First-principles data

* Cd5ZnSe5Te (P1), Cl substituting for Se (site 2 of 5), 1 in 10: optB88-vdW (remark: doubtful: it includes the strain energy of another functional's geometry) substitution energy 0.23 eV
* YRuGa (P-6m2): r2SCAN lattice constant a 4.330 Å, lattice constant c 3.602 Å